DFT results

- wurtzite GaN, rhodium dopant on a gallium site, charge 0, spin 1, about C3v symmetry, nucleus: Ga with 4 N at 1.92 to 1.95 Å, 3.22 Å from the atom with the most spin, mean of 6 alike: DD-PBE0 on HSE06 geometries CQ(⁶⁹Ga) -5.70 MHz, Voronoi atomic spin population ρ 0.011 electrons
- β-Ga2O3 (C2/m), Se on O's site, charge +1, spin 1/2, on the O site with 3 Ga at a mean 1.91 Å, about C1 symmetry, nucleus: Ga with 4 O at 1.82 to 1.88 Å, 2.99 Å from the atom with the most spin: DFT-HSE06 (remark: this charge is never the stable one) CQ(⁶⁹Ga) 16.6 MHz, EFG asymmetry parameter η 0.75, Voronoi atomic spin population ρ -0.001 electrons, spin-up minus spin-down s occupation in the atom's PAW sphere -0.002 electrons, integrated p spin density inside the atomic PAW sphere -0.004 electrons, d-projected spin magnetization within the atom's PAW sphere -0.001 electrons